First-principles data

- Ba2MgAu4Ge3 (space group P-4m2): r²SCAN 4p orbital population per Ge atom (occupied states) 3.4, centroid of the occupied Ge 4p PDOS (E_F = 0) -2.88 eV
- Co17 H3 Y2 (space group #166): r²SCAN 4d orbital population per Y atom (occupied states) 2.3, centroid of the occupied Y 4d PDOS (E_F = 0) -3.03 eV, 3d orbital population per Co atom (occupied states) 7.8, centroid of the occupied Co 3d PDOS (E_F = 0) -2.75 eV, 1s orbital population per H atom (occupied states) 1.2, centroid of the occupied H 1s PDOS (E_F = 0) -7.49 eV
- Ag6 Mg1 Zn12 (space group #166): r²SCAN 4d orbital population per Ag atom (occupied states) 9.9, centroid of the occupied Ag 4d PDOS (E_F = 0) -5.39 eV, 3d orbital population per Zn atom (occupied states) 10, centroid of the occupied Zn 3d PDOS (E_F = 0) -7.85 eV
- L12 Ti3Al (space group #221): r²SCAN 3d orbital population per Ti atom (occupied states) 3.0, centroid of the occupied Ti 3d PDOS (E_F = 0) -1.28 eV, 3p orbital population per Al atom (occupied states) 2.6, centroid of the occupied Al 3p PDOS (E_F = 0) -2.50 eV
- Ac1 Pa1 S4 (space group #123): r2SCAN+rVV10 6d orbital population per Ac atom (occupied states) 1.8, 5f orbital population per Ac atom (occupied states) 0.5, centre of gravity of the occupied Ac 5f states with respect to the top of the valence band -2.70 eV, 6d orbital population per Pa atom (occupied states) 2.5, 5f orbital population per Pa atom (occupied states) 1.7, centre of gravity of the occupied Pa 5f states with respect to the top of the valence band -1.96 eV
- Os1 Sc6 Te2 (space group #189): r²SCAN 3d orbital population per Sc atom (occupied states) 1.9, centroid of the occupied Sc 3d PDOS (E_F = 0) -1.77 eV, 5d orbital population per Os atom (occupied states) 7.2, centroid of the occupied Os 5d PDOS (E_F = 0) -2.61 eV, 5s orbital population per Te atom (occupied states) 1.7, centroid of the occupied Te 5s PDOS (E_F = 0) -12.87 eV
- Al1 Pd1 Sc1 (space group #189): r²SCAN 3d orbital population per Sc atom (occupied states) 1.8, centroid of the occupied Sc 3d PDOS (E_F = 0) -2.07 eV, 4d orbital population per Pd atom (occupied states) 9.3, centroid of the occupied Pd 4d PDOS (E_F = 0) -3.81 eV, 3p orbital population per Al atom (occupied states) 2.4, centroid of the occupied Al 3p PDOS (E_F = 0) -2.59 eV
- Tl4H4Te2O10·10H2O (space group #2): r2SCAN+rVV10 5s orbital population per Te atom (occupied states) 0.7, centre of gravity of the occupied Te 5s states with respect to the top of the valence band -9.85 eV, 5p orbital population per Te atom (occupied states) 1.3, centre of gravity of the occupied Te 5p states with respect to the top of the valence band -5.52 eV, 2p orbital population per O atom (occupied states) 5.0, centre of gravity of the occupied O 2p states with respect to the top of the valence band -3.08 eV
- BaCuScSeS2 (space group Cmcm): r²SCAN 5p orbital population per Ba atom (occupied states) 6.0, centre of gravity of the occupied Ba 5p states with respect to the top of the valence band -13.22 eV, 3d orbital population per Cu atom (occupied states) 9.7, centre of gravity of the occupied Cu 3d states with respect to the top of the valence band -2.17 eV, 3d orbital population per Sc atom (occupied states) 1.7, 4p orbital population per Se atom (occupied states) 5.0
- Ag1 Pd5 Zn4 (space group #123): r²SCAN 4d orbital population per Pd atom (occupied states) 9.6, centroid of the occupied Pd 4d PDOS (E_F = 0) -3.12 eV, 4d orbital population per Ag atom (occupied states) 9.9, centroid of the occupied Ag 4d PDOS (E_F = 0) -4.35 eV, 3d orbital population per Zn atom (occupied states) 10, centroid of the occupied Zn 3d PDOS (E_F = 0) -7.45 eV
- La4 Ni3 Sn1 (space group #25): r²SCAN 5d orbital population per La atom (occupied states) 2.3, centroid of the occupied La 5d PDOS (E_F = 0) -1.74 eV, 4f orbital population per La atom (occupied states) 0.2, centroid of the occupied La 4f PDOS (E_F = 0) -1.48 eV, 3d orbital population per Ni atom (occupied states) 8.9, centroid of the occupied Ni 3d PDOS (E_F = 0) -1.82 eV
- Cu1 In2 Mg1 (space group #99): r²SCAN 3d orbital population per Cu atom (occupied states) 9.8, centroid of the occupied Cu 3d PDOS (E_F = 0) -3.29 eV, 5s orbital population per In atom (occupied states) 1.3, centroid of the occupied In 5s PDOS (E_F = 0) -5.13 eV, 5p orbital population per In atom (occupied states) 2.2, centroid of the occupied In 5p PDOS (E_F = 0) -3.51 eV
- Mn1 O4 Te1 (space group #14): r2SCAN+U 3d orbital population per Mn atom (occupied states) 5.1, centre of gravity of the occupied Mn 3d states with respect to the top of the valence band -2.32 eV, 5s orbital population per Te atom (occupied states) 0.7, centre of gravity of the occupied Te 5s states with respect to the top of the valence band -11.10 eV, 5p orbital population per Te atom (occupied states) 1.3, centre of gravity of the occupied Te 5p states with respect to the top of the valence band -7.10 eV
- Cu1 Ni4 Sn2 Y1 (space group #166): r²SCAN 5s orbital population per Sn atom (occupied states) 1.4, centroid of the occupied Sn 5s PDOS (E_F = 0) -8.48 eV, 5p orbital population per Sn atom (occupied states) 3.1, centroid of the occupied Sn 5p PDOS (E_F = 0) -3.82 eV
- Cd2 Na1 O6 Os1 (space group #14): r²SCAN 4d orbital population per Cd atom (occupied states) 9.9, centre of gravity of the occupied Cd 4d states with respect to the top of the valence band -7.58 eV, 5d orbital population per Os atom (occupied states) 4.8, centre of gravity of the occupied Os 5d states with respect to the top of the valence band -6.04 eV, 2p orbital population per O atom (occupied states) 5.0, centre of gravity of the occupied O 2p states with respect to the top of the valence band -3.44 eV
- Ce2 La1 Pb1 Sn6 (space group #65): r²SCAN 4f orbital population per Ce atom (occupied states) 1.2, centroid of the occupied Ce 4f PDOS (E_F = 0) -0.47 eV, 6s orbital population per Pb atom (occupied states) 1.6, centroid of the occupied Pb 6s PDOS (E_F = 0) -8.50 eV, 6p orbital population per Pb atom (occupied states) 2.2, centroid of the occupied Pb 6p PDOS (E_F = 0) -2.67 eV